Calculated properties

We ran PBEsol on HSE06 geometries on Cd on Ga's site next to Mn on Ga's site in wurtzite GaN (P63mc) (charge +1, spin 1, about Cs symmetry, nucleus: Ga with 4 N at 1.92 to 2.02 Å, 3.19 Å from the atom with the most spin, mean of 2 alike) and found that its quadrupole coupling eQVzz/h of ⁶⁹Ga is 22.3 MHz and its net spin on the atom (in its Voronoi cell) is 0.010 electrons.
When Be on Ga's site next to Sn on Ga's site in beta-Ga2O3 (C2/m) (charge +1, spin 1/2, on the Ga site with 4 O at a mean 1.84 Å and the Ga site with 6 O at a mean 2.00 Å, about Cs symmetry, nucleus: Ga with 4 O at 1.83 to 1.88 Å, 4.39 Å from the atom with the most spin) is calculated with PBEsol on HSE06 geometries, the quadrupole coupling eQVzz/h of ⁶⁹Ga is 17.0 MHz and the net spin on the atom (in its Voronoi cell) is 0.000 electrons.